1. RuSi in Pm3̄m, under [110] uniaxial tensile stress: DFT (r2SCAN) lowest vibrational frequency of a small supercell strained 5% in tension (rigid translations removed, imaginary shown as negative) 2.98 THz
2. SiH₂F–MoSi₂(110) adsorption system (tetragonal substrate, molybdenum/silicon surface termination): rev-vdW-DF2 minimum Si(ads)-Si(surf) bond distance 2.33 Å, d_min(Si–Mo), adsorbate Si to surface Mo 2.57 Å, d_min(H–Mo), adsorbate H to surface Mo 1.84 Å, intra-adsorbate F–Si bond length 1.63 Å, length of the longest Si-H bond within the adsorbed species 1.70 Å
3. Ca₂Pd₂In in C2/c, structure optimized with r2SCAN, axes chosen so that a > c > b: r2SCAN + Boltzmann transport with a constant relaxation time (remark: this method missed its lab check on Hall coefficients for a constant mean free path; the mean Hall coefficient's sign depends on the scattering that is assumed) ordinary R_H at 295 K (low-field limit, directional average, negative if electron-like) -3.44 ×10⁻¹⁰ m³/C
4. defective α-AlF₃(011̄2) surface with one AlF₃ added as an ad-unit, reaction Al(CH3)2* + F* + CH4(g) → Al(CH3)3* + HF(g) at the added Al atom (originally bonded to 5 F), lateral cell area of 1.92 nm²: ωB97M-V//r2SCAN+rVV10 (remark: not checked against measurements; a state may be metastable) reaction energy of the ligand's uptake 2.95 eV